Task: estimate the r2SCAN+rVV10 result for Cs2VSb2 in Ibam.
Answer: maximum local moment m_max 1.76 μ_B, saturation magnetisation μ_0M_s 0.00 T and energy by which FM order is favored over the best competing order -1 meV per magnetic atom

Task: estimate the r2SCAN meta-GGA result for Al2Rh2V in P4mm, tetragonal (remark: the magnetic order is undecided).
Answer: maximum local moment m_max 1.44 μ_B, saturation magnetisation μ_0M_s 0.00 T, spin polarization ratio at the Fermi energy (absolute value) 0.0 % and energy by which FM order is favored over the best competing order -1.2 meV per magnetic atom

Q: What does r2SCAN+U+rVV10 give for rutile vanadium(IV) oxide in P4_2/mnm, tetragonal?
A: The maximum local moment m_max is 0.84 μ_B, the saturation magnetisation μ_0M_s is 0.40 T and the energy by which FM order is favored over the best competing order is 6 meV per magnetic atom.

Task: estimate the r2SCAN meta-GGA result for FeLiP2Zn in Pccm, orthorhombic.
Answer: maximum local moment m_max 2.94 μ_B, saturation magnetisation μ_0M_s 0.00 T and energy by which FM order is favored over the best competing order -360.2 meV per magnetic atom